Calculations on ScSnF5 (C2/c) with DFT-HSE06 yield a theoretical lowest direct bandgap of 4.83 eV, a theoretical band-gap energy (incl. SOC) of 4.78 eV and a theoretical smallest direct gap including spin–orbit coupling (SOC) of 4.80 eV.
With DFT-r2SCAN, we obtain for BLaNi3Pt (P6/mmm) a G of 67.9 GPa, an E-modulus of 179 GPa, a lateral contraction ratio ν of 0.32, a ρ of 10.4 g/cm^3, an inverse volume compressibility of 167 GPa and a universal anisotropy index A^U of 0.17.
Calculations on delafossite CuO2Y (R-3m) with DFT-HSE06 yield a theoretical band gap E_g of 3.92 eV. Experimentally, CuO2Y (phase not stated) has an optical gap of 3.5 eV.
Calculations on Al5Fe4Ru (P4/mmm) with DFT-r2SCAN yield a mean Bader atomic volume of iron of 17.3 Å³, a mean Bader atomic volume of ruthenium of 23.5 Å³ and a mean Bader atomic volume of aluminum of 6.8 Å³.
Calculations on AuCaZn2 (Cmcm) with DFT-r2SCAN yield a ρ × λ (worst axis) of 30.8 ×10⁻¹⁶ Ω m².
Calculations on AgCoSe2 (C2/m) with DFT-r2SCAN yield a ΔE_f of -0.25 eV per atom.
Calculations on Ca3Pt4Si4 (Immm) with DFT-r2SCAN yield a DOS(E_F) of 0.47 per eV per atom.
With DFT-r2SCAN, we obtain for Ba2Pt3 (Cmce) a mean Bader atomic volume of barium of 25.1 Å³ and a mean Bader atomic volume of platinum of 25.3 Å³.
Calculations on Se2Te (P21) with r²SCAN+rVV10 yield an elastic tensor component C11 of 58.9 GPa, an elastic tensor component C12 of 11.5 GPa, an elastic tensor component C13 of 15.9 GPa, an elastic tensor component C22 of 22.9 GPa, an elastic tensor component C23 of 9.3 GPa and an elastic tensor component C33 of 20.2 GPa.
With r²SCAN+rVV10, we obtain for Br6K2LiSb (R-3) a m_h (∥ ab) of 2.2 m_0 and a hole effective mass along c of 1.6 m_0.
With DFT-r2SCAN, we obtain for Tl3Zn2F7 (I4/mmm) a n(F 2p) per atom summed over filled states of 5.7 and an occupied F 2p band center relative to the valence band maximum of -2.96 eV.
Calculations on IrLa2Zn5 (Cmcm) with DFT-r2SCAN yield a bandwidth of hyperbolic dispersion of 0.00 eV and an interband ε_2 averaged over 800–2500 nm of 58.